Compound  Symmetry  System  Method  Result
GaAl2PAs2  P3m1  at 1 GPa  DFT-LDA  cell volume per atom 21.3 Å³ per atom
AlGaTe2 (aluminum gallium telluride)  Cm  -  LMBJ  electron effective mass m* 0.30 m₀